{"formula": "ZrSSe stacked AbC AcB on a SnS2 layer, its Se side down and S side up (Se-Zr-S)", "case": "sites lettered from the bottom, anions in capitals, strained to a common lattice", "xc": "rev-vdW-DF2", "remark": "not checked against measurements", "electrostatic potential step (vacuum above minus below) [mV]": 141.7, "interlayer shear mode of rigid layers [cm-1]": 15.6, "interlayer breathing mode of rigid layers [cm-1]": 33.8}
{"formula": "bare W(110) following bromine adsorption, 10.6 × 10¹⁴ cm⁻² Br added", "case": "removal of one surface atom as WBr4(g), 0.85 nm² cell", "xc": "rev-vdW-DF2//r2SCAN+rVV10", "remark": "not checked against measurements; an upper bound", "removal energy (at the easiest site found, with any ligands taken from the surface) [eV]": 4.45}
{"formula": "atomic N adsorbed on Sc/Si-terminated ScSi(010) (axes c < a < b)", "xc": "rev-vdW-DF2", "remark": "a site beneath the surface is lower", "work function change on adsorption (one adsorbate per 1.16 nm²) [eV]": 0.18}
{"formula": "beta-Si3N4", "sg": "P63/m", "case": "C on Si's site next to a vacancy of N, on the N site with 3 Si neighbours at a mean 1.73 Å, net spin 1 μB at charge 0 and 0 μB at charge -1, in a metastable form at charge -1", "xc": "r2SCAN + one-dimensional multiphonon theory with HSE06 coupling", "remark": "other routes probably dominate; such values missed their lab check badly, and real capture can be far faster", "direct multiphonon capture cross-section at 300 K (hole capture at charge -1) [cm²]": 8.2e-19}
{"formula": "amorphous InGaZnO_x (In/Ga/Zn molar ratio 1/4/1)", "case": "Ga atom (neighbours O at 1.82, 1.83, 1.85 and 1.88 Å; nearest metal Zn at 2.76 Å; 3.68 Å from the defect) at interstitial H (charge +1; as a hydroxyl; nearest metals Ga at 2.4 Å, Ga at 2.4 Å, Zn at 2.4 Å, Ga at 2.8 Å and Zn at 3.1 Å)", "xc": "DFT-r2SCAN", "remark": "not checked against measurements; a learned potential made the glass; without the cell's charged background, about 0.2 eV higher per unit of positive charge; with the core hole its sign may differ", "initial-state Ga 1s binding-energy shift (relative to its element's mean in the defect-free film) [eV]": 0.22, "initial-state Ga 1s binding-energy shift (relative to the same atom without the defect) [eV]": 0.32}
{"formula": "the reaction Rh(C2H4)2(Cp)* → Rh(C2H4)2* + (Cp)* on Rh(100)", "xc": "harmonic transition-state theory on rev-vdW-DF2", "remark": "this method missed its lab check on barriers; the barrier may be too low, as DFT didn't follow the whole path", "log10 of the backward rate constant in s⁻¹ (300 °C, per site at unit coverages)": -0.5, "log10 of the reaction probability per collision from the gas (300 °C)": 0.0}
{"formula": "Al2O3/4H-SiC(0001) interface", "case": "O atom (bonded to 3 Al at 1.78 to 1.85 Å; 3.2 Å from the defect's centre; 2.7 Å into the amorphous Al2O3 from the interface at the Si face (0001) of 4H-SiC) at an O vacancy (charge +2; 2.9 Å into the amorphous Al2O3 from the interface at the Si face (0001) of 4H-SiC) in a stack", "xc": "DFT-HSE06", "remark": "one small model of the interface; includes a wider rearrangement of the stack; atoms move off their sites", "intrinsic-atomic-orbital (IAO) charge of O (ground state) [e]": -0.90}
{"formula": "Ge(100)-(2×1), with one H on each dimer atom, after adsorbing 4.7 HCl per nm²", "case": "1.28 nm² cell", "xc": "r2SCAN+rVV10", "remark": "a rebuilt layer, which a real surface needn't reach", "mean Bader charge before the modification (surface Ge bonded to 1 Cl of the added atoms) [e]": -0.01, "mean Bader charge after the modification (surface Ge bonded to 1 Cl of the added atoms) [e]": 0.44, "mean length of the intact back bonds to Ge before the modification (surface Ge bonded to 1 Cl of the added atoms) [Å]": 2.461, "mean length of the intact back bonds to Ge after the modification (surface Ge bonded to 1 Cl of the added atoms) [Å]": 2.462}